{"formula": "AlCu₉Sr₂", "sg": "Cmmm", "xc": "r2SCAN", "mean Bader basin volume (Sr) [Å³]": 17.5, "mean Bader basin volume (Cu) [Å³]": 16.1, "mean Bader basin volume (Al) [Å³]": 12.1}
{"formula": "Sr₃BaGe₂", "sg": "Pmc2₁", "xc": "r2SCAN", "hole mass (along a) [m_e]": 0.13, "hole mass (along c) [m_e]": 1.2, "hole mass (along b) [m_e]": 1.9}
{"formula": "DyNd₃S₆", "sg": "R3̄", "xc": "r2SCAN+rVV10", "distance to the next valence band [eV]": 0.00}
{"formula": "Ga₂FeTa₆", "sg": "P6̄2m", "xc": "r2SCAN", "sizes of spin moments (with spin-orbit coupling, Fe) [μB]": 0.68, "net spin moment (with spin-orbit coupling) [μB per formula unit]": 0.36}
{"formula": "Ni₂VB₄", "sg": "Immm", "xc": "r2SCAN", "nearest neighbours (B–B) [Å]": 1.73, "nearest neighbours (Ni–B) [Å]": 2.09, "nearest neighbours (V–B) [Å]": 2.28}
{"formula": "CaGe₄O₉", "sg": "C2", "xc": "r2SCAN", "r2SCAN gap without the coupling [eV]": 3.99}
{"formula": "Fe₂CaF₁₀", "sg": "Pc", "xc": "r2SCAN+U shifted to the HSE06 gap", "refractive index at 589 nm (along c)": 1.56, "refractive index at 589 nm (along b)": 1.73, "refractive index at 589 nm (perpendicular to the bc plane)": 1.75}
{"formula": "In₂SrAs", "sg": "Amm2", "xc": "r2SCAN+rVV10", "resistivity times mean free path along worst axis [×10⁻¹⁶ Ω m²]": 33.8}
{"formula": "C₁₅H₁₀F₆S₂", "sg": "P1̄", "xc": "r2SCAN+rVV10", "mean electron mass [electron masses]": 12.00}
{"formula": "Ag₆LaSi₂", "sg": "P4/mmm", "xc": "r2SCAN", "resistivity times mean free path along worst axis [×10⁻¹⁶ Ω m²]": 17.1}
{"formula": "CoMgLa₂Ba", "sg": "P4/mmm", "xc": "r2SCAN", "nearest neighbours (La–Co) [Å]": 2.70, "nearest neighbours (Mg–Co) [Å]": 2.74, "nearest neighbours (Ba–Mg) [Å]": 3.82}
{"formula": "UPb₂S₄Br", "sg": "C2/m", "xc": "r2SCAN+rVV10", "energy above hull [meV/atom]": 15, "cohesive energy [eV/atom]": 4.38, "density [g/cm³]": 6.79, "formation energy with spin-orbit coupling [eV/atom]": -1.073}